hydroxylated monoclinic HfO2(001), with 7.6 bridging OH per nm², N atom (in C4H12HfN2; bonded to 2 C and Hf) of the adsorbed product of the step O-H* + O-Hf(NMe2)3* → (O)2Hf(NMe2)2* + HNMe2 (earlier: Hf(NMe2)4 binds at O-H and loses NMe2 as HNMe2), coverage 0.95 per nm² by r2SCAN ΔSCF on r2SCAN+rVV10 geometries (remark: not checked against measurements; the product may have lower forms) → N 1s XPS chemical shift vs. N bonded to 2 C and one Hf in gaseous tetrakis(dimethylamido)hafnium -0.05 eV, nitrogen 1s chemical shift (initial-state part, relative to nitrogen bonded to 2 C and Hf in TDMAH vapour) 0.76 eV, N 1s final-state shift referenced to N bonded to 2 C and Hf in gaseous TDMAHf -0.81 eV
bare Si(100), with buckled dimers (p(2×2)), N atom (bonded to 2 C and Zr) of intact adsorbed ZrCp(NMe2)3, coverage 0.85 per nm² by PBEsol ΔSCF on r2SCAN+rVV10 geometries (remark: not checked against measurements; partly dissociated, with a bond stretched by over 18%) → N 1s core-level binding-energy shift relative to N bonded to 2 C and Zr in gaseous ZrCp(NMe2)3, averaged over 3 such atoms 0.33 eV
wurtzite aluminum nitride, zirconium–zinc defect pair (Zr_Al–Zn_Al), charge 0, atom: N with 2 Al at 1.86 Å, 1 Zr at 2.01 Å and 1 Zn at 2.06 Å, 2.0 Å from the defect by PBEsol ΔSCF on r2SCAN geometries (remark: such values missed their lab check) → N 1s XPS chemical shift relative to the defect-free host -0.22 eV